Task: estimate the QSGW result for ZrSiC$_{2}$ [P3m1] (biaxially strained by -2.4% in the (0001) plane).
Answer: computed direct band gap 0.786 eV

Task: estimate the WC result for Hf$_{2}$GaSb$_{3}$ [P-4m2] (P = 1.5 GPa).
Answer: volume 21 Å^3/atom

Task: estimate the LC-ωPBE result for Ga$_{3}$Al$_{4}$As$_{7}$ [I-4m2].
Answer: volume 22 Å^3/atom

Q: What does SOGGA give for V$_{4}$C [I4$_{1}$/amd]?
A: The computed energy band gap is 0.0 eV.